{"compound": "GeBiSbTe₄", "system": "bismuth-site tin in a sheet, 1/4 substitution", "method": "LDA", "calculated widest gap near the Fermi level [eV]": 0.624, "calculated gap between filled and empty levels [eV]": 0.000}
{"compound": "monoclinic FeTeO₃F", "space_group": "P2₁/c", "method": "WC", "remark": "not the ground state", "calculated widest gap near the Fermi level [eV]": 0.469, "calculated gap between filled and empty levels [eV]": 0.469}